First-principles data

ωB97M-V/C-PCM//B3LYP-D4 run on wet-etch reaction in which aqueous F⁻ breaks the Si-Si bond of silicon modeled as a Si(SiH3)(OH)2-SiH3 cluster, associative path, 1 extra explicit water, 1 M etchant (remark: this method missed its lab check; with so few waters the separated reactants lie too high, so the etchant seems too reactive) finished: free energy of the pre-reaction complex with respect to the isolated reactants at 25 °C = -17.4 kJ/mol, activation free energy from the separated reactants to the first transition state (Si–F bond formation) at 25 °C = 1.0 kJ/mol, G(first intermediate, adduct) − G(separated reactants) at 25 °C = -14.6 kJ/mol, free energy of the Si–Si cleavage transition state TS2 at 25 °C relative to the reactants at infinite separation = -13.1 kJ/mol, Gibbs free energy of the second intermediate (bond cleaved, new group on the central atom) relative to the separated reactants at 25 °C = -22.6 kJ/mol, ΔG(separated reactants → H-transfer TS3) at 25 °C = -12.9 kJ/mol
PBE0-D3(BJ)/SMD//B3LYP-D4 run on Zn–O cleavage by HF(aq) in Zn(OH)(H2O)2–OIn(OH)2(H2O) (In, Ga, Zn or Sn oxide model cluster, e.g. for IGZO or ITO), extra explicit waters: 3, etchant: 1 M, path: new group binds to the metal first (remark: this method missed its lab check; includes the metal's uptake of water; the metal may hold too few waters; forms with a further bridge, which can be much lower, were left out) finished: free energy of the pre-reaction complex with respect to the isolated reactants at 25 °C = -23.3 kJ/mol, activation free energy from the separated reactants to the first transition state (Zn–F bond formation) at 25 °C = -8.2 kJ/mol, Gibbs energy of the second transition state relative to the separated reactants, Zn–O forms and Zn–O breaks, 25 °C = 5.4 kJ/mol
LC-ωPBE-D3(BJ)/SMD//B3LYP-D4 run on the aqueous oxidation of the Ge-Ge bond of Ge(GeH3)2(OH)-GeH3 (a cluster model of germanium) by peracetic acid with HF, 3 further explicit waters, etchant at 1 mol/L, its parts already together, multistep oxidation (remark: this method missed its lab check) finished: free energy of the pre-reaction complex with respect to the isolated reactants at 25 °C = 8.5 kJ/mol, G_rel of the intermediate (adduct, 25 °C, separated reactants as reference) = 18.9 kJ/mol, relative Gibbs energy of transition state 2 (separated reactants = 0), formation of 2 Ge–O bonds, cleavage of Ge–Ge and O–O, 25 °C = 123.0 kJ/mol, product-complex free energy at 25 °C, referenced to the free reactants = -361.5 kJ/mol
PBE0-D3(BJ)/SMD//B3LYP-D4 run on the aqueous cleavage of the Si-Si bond of SiH(OH)2-SiH3 (a cluster model of silicon) by NH2O⁻, 3 further explicit waters, etchant at 1 mol/L, associative path (remark: this method missed its lab check) finished: free energy of the pre-reaction complex with respect to the isolated reactants at 25 °C = -30.3 kJ/mol, activation free energy from the separated reactants to the first transition state (Si–O bond formation) at 25 °C = 7.0 kJ/mol, G(first intermediate, adduct) − G(separated reactants) at 25 °C = -2.8 kJ/mol, free energy of the Si–Si cleavage transition state TS2 at 25 °C relative to the reactants at infinite separation = 11.3 kJ/mol, Gibbs free energy of the second intermediate (bond cleaved, new group on the central atom) relative to the separated reactants at 25 °C = -12.0 kJ/mol, ΔG(separated reactants → H-transfer TS3) at 25 °C = -12.2 kJ/mol